First-principles data

compound, symmetry, case, lab value, theory, remark, result
Hf2Te2H3F, Fmmm, -, -, PET-MAD-S 1.6 (machine-learned potential), -, Debye temperature derived from elastic moduli 251.4 K
ordered In0.5Ga0.5Sb, "P3m1, trigonal", -, -, MACE-MPA-0 (machine-learned potential), -, volume per atom 33 Å³/atom
Cd6Se5S, "P31m, trigonal", -, -, PET-OMAD-S (machine-learned potential), -, "isotropic shear modulus μ (Hill approximation) 14.52 GPa; VRH Young's modulus 39.90 GPa; E_mix (ref. CdSe and CdS, both P63mc) 1.555 meV/atom; ν_VRH 0.374; polycrystalline longitudinal sound velocity 3.608 km s⁻¹; transverse wave speed cT in a polycrystalline solid 1.620 km s⁻¹"
3C-SiC, F-43m, "(110) surface, 4.7 Å film, hydrogen-capped", -, LDA, -, conduction band minimum below the vacuum level 2.8 eV
C54 TiSi2, Fddd, "(001) surface, 12.7 Å film", -, PBEsol, -, surface energy 2.1 J m-2
ordered In0.5Ga0.5Te, -, "Ge_Ga defect in a sheet, 11.1% Ge", -, PBEsol, doubtful, vacuum work function 4.5 eV
ordered MgSe0.25Te0.75 (11-20) surface, "P3m1, trigonal", 11.3 Å film, -, LDA, doubtful: it includes the strain energy of another functional's geometry, surface energy 0.4 J m-2
ordered Ga0.6Al0.4Sb, "Imm2, orthorhombic", -, -, PET-OMat-S (machine-learned potential), -, heat of formation -0.1 eV atom⁻¹
LiNiCdIn, F-43m, -, -, PET-OMat-S (machine-learned potential), -, bulk modulus K 73 GPa
NaGaGe2O6 clinopyroxene, -, -, -, MACE-MPA-0 (machine-learned potential), -, heat of formation -1.9 eV atom⁻¹
SiGe3O8, P-4m2, -, -, PBEsol, -, heat of formation -1.9 eV atom⁻¹
AgFeAs (0 0 1) surface, "P4/nmm, tetragonal", 6.0 Å film, -, PBE, doubtful: it includes the strain energy of another functional's geometry, surface energy 0.7 J m-2
CrFeB4, "P-6m2, hexagonal", -, -, PBEsol, -, average DOS within approximately ±0.4 eV of the Fermi level 0.465 states/eV per atom
NiClI, "R3m, rhombohedral", -, -, r2SCAN+rVV10, doubtful, hole effective mass (harmonic mean over directions) 0.623 m_0
Bi2O2Se, I4/mmm, "neutral Bi vacancy, 25-atom cell, from the pure elements", -, PBEsol, -, defect formation enthalpy ΔHf 4.5 eV
ordered Hf0.25Ti0.75Si2, "C222, orthorhombic", "neutral V_Ti defect (site 2 of 2), 36-atom cell", -, vdW-DF-cx, -, average DOS within approximately ±0.4 eV of the Fermi level 0.401 states/eV per atom
beta-Sn3N4 (0001) surface, "P63/m, hexagonal", 3.4 Å film, "bulk Sn3N4 (γ, spinel, Fd-3m): band gap = 1.6 eV (direct, approximate)", RPBE, -, computed energy band gap 1.4 eV
SnGe2N4, "Imma, orthorhombic", "C_N defect (next to 3 Ge and 1 Sn), 1 in 16", -, PBE+D3, -, net magnetic moment of the simulation cell (spin only) 1 μ_B; largest local magnetic moment (spin contribution) 0.500 μ_B
Hf3CrN4, "P4/mmm, tetragonal", -, -, WC, -, magnetization M 0.3 μB/atom
PdCo6AgIn4, "Pmm2, orthorhombic", -, -, SevenNet-0 (machine-learned potential), -, volume per atom 17 Å³/atom
GeIn2Te4, -, "neutral V_In defect in a sheet, 28-atom cell", -, LDA, doubtful, vacuum work function 5.4 eV
AlBNP, P-6m2, "C substituting for N, 1 in 12", -, PBE+D3(BJ), -, computed maximum bandgap in the neighbourhood of the Fermi energy 0.370 eV; computed HOMO-LUMO energy gap ΔEHL 0.370 eV
TaAl (11-20) surface, "P-6m2, hexagonal", 7.3 Å film, -, PBE, -, vacuum work function 3.8 eV
HfTaN2 (11-20) surface, "P-6m2, hexagonal", 6.0 Å film, -, LDA, -, average DOS within approximately ±0.2 eV of the Fermi level 0.431 states/eV per atom